Simulation summary

[GGA-PBEsol] Cu3Co (P-6m2, hexagonal): atomic volume = 11.1 Å³ per atom
[PET-OMat-S (machine-learned potential)] LaCuNiGe2 (I-4m2), (100) surface, 8.3 Å film: γ_surf = 1.16 J m-2